Computed values

beta-silicon nitride, C substitutional on Si next to a N monovacancy (CSi–VN), charge 0, spin 1/2, on the N site with 3 Si at a mean 1.73 Å, about Cs symmetry, nucleus: N with 1 C at 1.46 Å and 2 Si at 1.76 to 1.78 Å, 1.46 Å from the atom with the most spin, mean of 2 alike by DD-PBE0 on HSE06 geometries (remark: the sign means little, as η is near 1) => ¹⁴N quadrupole coupling constant e²qQ/h -3.57 MHz